Calculations on the (111) surface of ScPdAs (P4/nmm) with r2SCAN+rVV10 yield a workfunction of 4.20 eV.
With r²SCAN, we obtain for a Tl2Pb5Bi2Te10(0001) slab (R-3m) a workfunction of 5.51 eV.
With r2SCAN+rVV10, we obtain for a BaAu2(10-11) slab (P6/mmm) a workfunction of 2.84 eV.
With r²SCAN, we obtain for a Ca2AuSi(100) slab (C2/m) a workfunction of 2.60 eV.
With LDA, we obtain for the (130) surface of NaSrPd4 (Cmmm) a workfunction of 3.16 eV.
Calculations on the (110) surface of La3Bi (Pm-3m) with GGA-PBE yield a workfunction of 2.73 eV.
With r²SCAN, we obtain for an AcThB2C2(11-2) slab (C2/m) a workfunction of 2.38 eV.
With r2SCAN+rVV10, we obtain for the (001) surface of CsZr2Ga2Te2 (I4/mmm) a workfunction of 2.01 eV.